DFT results

ScGaYAlN4 in No. 6 by DFT-r2SCAN => average nearest-neighbor distance around Al (CN = 4) 1.919 Å, average nearest-neighbor distance around Y (CN = 4) 2.241 Å
Ga2AlIn3P4As2 in No. 8 by DFT-r2SCAN => average nearest-neighbor distance around Al (CN = 4) 2.419 Å, average nearest-neighbor distance around In (CN = 4) 2.564 Å
InGaScAlO6 in Cm by DFT-PBE => average nearest-neighbor distance around Al (CN = 4) 1.838 Å, average nearest-neighbor distance around Sc (CN = 4) 1.959 Å
AlGa2N3 in Cmc21 by DFT-PBE => average nearest-neighbor distance around Al (CN = 4) 1.902 Å